DFT results

| Compound | System | Theory | Remark | Result |
|---|---|---|---|---|
| HCOOH adsorbed on CO-precovered Mo(110) with 7.1 CO per nm² | supercell area of 1.12 nm² | rev-vdW-DF2 | this method missed its lab check on clean surfaces | adsorption energy E_ads (negative = bound) -1.42 eV; change in adsorbate binding energy from the clean surface (positive = weakened, negative = strengthened) 0.27 eV |
| BH3 adsorbed on Ru(10-15) precovered with 11.8 B per nm² | 1.35 nm² cell | rev-vdW-DF2 | this method missed its lab check on clean surfaces | adsorption energy E_ads (negative = bound) -2.73 eV; change in adsorbate binding energy from the clean surface (positive = weakened, negative = strengthened) 0.18 eV |
| SiH₂I₂ on MnP-type RhSi(011) (axes b < a < c), Si termination, precovered with 12.6 Si per nm² | supercell area of 1.58 nm² | RPBE//rev-vdW-DF2 | the same calculation in rev-vdW-DF2 missed its lab check on clean surfaces; the search may have missed a lower arrangement of the layer | adsorption energy E_ads (negative = bound) 0.29 eV |
| CH₃CH(CH₃)OH on Ir(111) in the presence of preadsorbed EtCp (1.9 ligands/nm²) | supercell area of 1.61 nm² | RPBE//rev-vdW-DF2 | the same calculation in rev-vdW-DF2 missed its lab check on clean surfaces | adsorption energy E_ads (negative = bound) 0.06 eV |
| SF₆ adsorbed on Si₀.₅Ge₀.₅(100) with OH on the Si and H on the Ge of each dimer, on alternate sides of the row | molecular adsorbate, areal density 0.82 nm⁻² | HSE06-D3//r²SCAN+rVV10 | not checked against measurements; one random arrangement of the alloy; at best metastable, as a reacted form is lower in r2SCAN+rVV10 | adsorption energy (negative if bound) -0.24 eV |
| SiMe4 adsorbed on Ge(100)-(2×1), with one OH and one H on each dimer, and every OH on the same side of the row | molecular adsorbate, areal density 0.78 nm⁻² | rev-vdW-DF2//r²SCAN+rVV10 | not checked against measurements | adsorption energy (negative if bound) -0.34 eV |
| InMe3 adsorbed on bare 4H-SiC(11-20) | molecular adsorbate, areal density 0.93 nm⁻² | rev-vdW-DF2//r²SCAN+rVV10 | the same calculation in r2SCAN+rVV10 missed its lab check; partly dissociated, with a bond stretched by over 18%; at best metastable, as a reacted form is lower in r2SCAN+rVV10 | adsorption energy (negative if bound) -2.72 eV |
| MoCl₅/In₀.₅Ga₀.₅As(110), clean surface | molecular adsorbate, areal density 0.69 nm⁻² | HSE06-D3//r²SCAN+rVV10 | the same calculation in r2SCAN+rVV10 missed its lab check; partly dissociated, with a bond stretched by over 18%; the alloy is an ordered stand-in | adsorption energy (negative if bound) -2.85 eV |
| Al(dmap)(CH3)2 adsorbed on Al/Ni-terminated NiAl(110) precovered with 2.4 dmap per nm² | 1.64 nm² cell, dmap: 1-dimethylamino-2-propoxide | optB88-vdW//rev-vdW-DF2 | the same calculation in rev-vdW-DF2 missed its lab check on clean surfaces; the layer has a lower arrangement that the search missed | adsorption energy E_ads (negative = bound) -0.75 eV |
| RhCl(PF₃)₂ adsorbed on CO-precovered Rh(111) with 7.6 CO per nm² | supercell area of 1.57 nm² | optB88-vdW//rev-vdW-DF2 | the same calculation in rev-vdW-DF2 missed its lab check on clean surfaces | adsorption energy E_ads (negative = bound) -2.79 eV |
| NH₂/F-covered AlN(0001), 3 F per 4 top Al | molecular adsorbate, areal density 1.00 nm⁻² | RPBE-D3//r²SCAN+rVV10 | not checked against measurements; the slab has an unscreened polarization field; a bond of the surface opens | adsorption energy (negative if bound) -2.12 eV |
| C₂H₅-precovered (4.7 nm⁻²), Al-terminated RuAl(100) with adsorbed RuF₅ | supercell area of 1.07 nm² | rev-vdW-DF2 | this method missed its lab check on clean surfaces; the layer rearranges into a higher form than its reference, and a lower one may exist; it may split as it lands | adsorption energy E_ads (negative = bound) -7.80 eV; change in adsorbate binding energy from the clean surface (positive = weakened, negative = strengthened) 1.13 eV |